1. alpha-Al2O3 (R-3c), aluminum-site osmium, charge +3, spin 1, about C1 symmetry, nucleus: O with 1 Os at 1.83 Å and 3 Al at 1.93 to 2.17 Å, 1.83 Å from the atom with the most spin: HSE06 (remark: the sign means little, as η is near 1) ¹⁷O NQCC -2.82 MHz, quadrupole asymmetry parameter 0.90
2. α-quartz SiO2, silicon-site arsenic next to silicon-site gallium, charge +1, spin 1/2, about C1 symmetry, nucleus: O with 1 Si at 1.70 Å and 1 Ga at 1.94 Å, with the most spin: r²SCAN on HSE06 geometries (remark: HSE06, which gave the structure, may spread the hole too far) ¹⁷O NQCC -10.3 MHz, site spin magnetisation (Voronoi-cell integration) 0.702 electrons
3. baddeleyite-type HfO2, hafnium-site titanium next to a lithium interstitial defect, charge -1, spin 1, about C1 symmetry, nucleus: O with 2 Hf at 2.00 to 2.02 Å and 1 Ti at 2.09 Å, 2.09 Å from the atom with the most spin: r²SCAN on HSE06 geometries ¹⁷O NQCC -0.45 MHz, site spin magnetisation (Voronoi-cell integration) 0.020 electrons
4. cubic Y2O3 (Ia-3), oxygen-site nitrogen next to a hydrogen interstitial defect, charge +1, spin 1/2, about C1 symmetry, nucleus: O with 4 Y at 2.17 to 2.35 Å, 4.6 Å from the atom with the most spin: r²SCAN on HSE06 geometries (remark: this charge is never the stable one) ¹⁷O NQCC -0.80 MHz, site spin magnetisation (Voronoi-cell integration) 0.016 electrons
5. HfZrO4 (Pc), hafnium-site scandium next to hafnium-site titanium, polar orthorhombic phase, Hf and Zr in alternate (001) planes, charge 0, spin 1/2, about C1 symmetry, nucleus: O with 1 Hf at 2.02 Å, 1 Zr at 2.13 Å and 1 Sc at 2.16 Å, 2.71 Å from the atom with the most spin: DD-PBE0 on HSE06 geometries (remark: a lower, rearranged state exists; the sign means little, as η is near 1) ¹⁷O NQCC -0.80 MHz
6. ZrSiO4 (I41/amd), F on O's site next to N on O's site, charge +1, spin 1/2, about Cs symmetry, nucleus: O with 1 Si at 1.63 Å and 2 Zr at 2.12 to 2.30 Å, 2.78 Å from the atom with the most spin, mean of 2 alike: r²SCAN on HSE06 geometries ¹⁷O NQCC -2.49 MHz, site spin magnetisation (Voronoi-cell integration) 0.029 electrons
7. wurtzite ZnO (P63mc), Pd on Zn's site, charge -1, spin 1/2, about Cs symmetry, nucleus: O with 3 Zn at 1.90 to 1.91 Å, 2.61 Å from the atom with the most spin: r²SCAN on HSE06 geometries ¹⁷O NQCC 2.94 MHz, site spin magnetisation (Voronoi-cell integration) 0.005 electrons
8. HfSiO4 (I4_1/amd), hafnium-site copper, charge -1, spin 1, about C2v symmetry, nucleus: O with 1 Si at 1.62 Å, 1 Cu at 2.18 Å and 1 Hf at 2.19 Å, 2.18 Å from the atom with the most spin, mean of 2 alike: r²SCAN on HSE06 geometries ¹⁷O NQCC 3.63 MHz, site spin magnetisation (Voronoi-cell integration) 0.072 electrons
9. monoclinic ZrO2 (P21/c), C on O's site next to C on O's site, charge +1, spin 1/2, on the O site with 3 Zr at a mean 2.09 Å and the O site with 3 Zr at a mean 2.09 Å, about C1 symmetry, nucleus: O with 4 Zr at 2.13 to 2.34 Å, 2.74 Å from the atom with the most spin: r²SCAN on HSE06 geometries ¹⁷O NQCC -0.88 MHz, site spin magnetisation (Voronoi-cell integration) 0.015 electrons